Simulation summary

LAK on r2SCAN geometries gives an O atom (bonded to 1 In, 1 Ga and 2 Zn; 2.91 Å from the defect) at an O vacancy holding two H (charge +2; as one H on metal and a hydroxyl; the missing O was bonded to 1 In, 1 Ga and 1 Zn; nearest metals In at 2.0 Å, Ga at 2.0 Å, Zn at 2.5 Å, Zn at 2.9 Å and Ga at 2.9 Å) in a-InGaZnO4 (cooling rate 3 K/ps) (remark: such values missed their lab check; a learned potential made the glass) a C_Q (e²qQ/h) of ¹⁷O of -2.54 MHz.